compound, space group, method, remark, ω_LO(q → 0) [cm^-1], observed
trigonal BiTeI (bismuth telluroiodide), "P3m1, no. 156", PBE+D3, the highest of several in any direction, 153, -
bismuthinite (Bi2S3), Pnma, PBEsol, the highest of several in any direction, 289, -
scheelite-type barium tungstate, -, revPBE, the highest of several in any direction, 859, -
calcite-type FeBO3, R-3c, BLYP, the highest of several in any direction, 1220, -
"cubic cobalt(II,III) oxide", -, r²SCAN+D4, the highest of several; with HSE06's ε∞, 715, -
delafossite LaCuO2, "R-3m, no. 166", HSE06, the highest of several in any direction, 698, -
rock-salt indium monotelluride, -, rVV10, "the same as its TO mode, since it is a metal in this method", 75.4, -
ilmenite-type magnesium titanate, -, revPBE, the highest of several in any direction, 768, -
rutile manganese(II) fluoride, -, revPBE, the highest of several in any direction, 433, -
chalcopyrite ZnSnP2, I-42d, PBE0, the highest of several in any direction, 371, -
trigonal Li2ZrF6 (lithium hexafluorozirconate), "P-31m, no. 162", HSE06, the highest of several in any direction, 627, -
rhombohedral CrBr3 (chromium tribromide), "R-3, no. 148", r²SCAN+D4, the highest of several in any direction; with HSE06's ε∞, 313, -
rock-salt YbS, Fm-3m, revTPSS, "the same as its TO mode, since it is a metal in this method", 245, "zone-centre LO phonon 276 cm⁻¹ (77 K, IR)"
double perovskite cesium sodium iron chloride, -, HSE06, the highest of several, 292, -
GdFeO3, Pnma, B3LYP, the highest of several in any direction, 614, -
zircon lutetium orthovanadate, -, PBEsol, the highest of several in any direction, 955, -